{"formula": "SiO2/4H-SiC structure with polar interfaces", "case": "C atom (bonded to 4 Si at 1.86 to 1.90 Å; 3.2 Å from the defect's centre; 0.7 Å into the 4H-SiC from the interface at the C face (000-1) of 4H-SiC) at Si on C's site (charge 0; 0.4 Å into the 4H-SiC from the interface at the C face (000-1) of 4H-SiC) in a stack", "xc": "HSE06", "remark": "one small model of the interface", "ground-state C partial charge from intrinsic atomic orbitals [e]": -1.11}